Simulation summary

NiSnSb (0001) in R-3m, #166, 7.0 Å film; LDA; DOS near E_F (about ±0.2 eV): 0.644 states/eV per atom
GdCd3 in P63/mmc, (0001) surface, 4.9 Å film; PBEsol; DOS near E_F (about ±0.2 eV): 1.615 states/eV per atom; spin polarization near the Fermi level: -37.30 %; maximum site-projected spin moment: 7.171 Bohr magnetons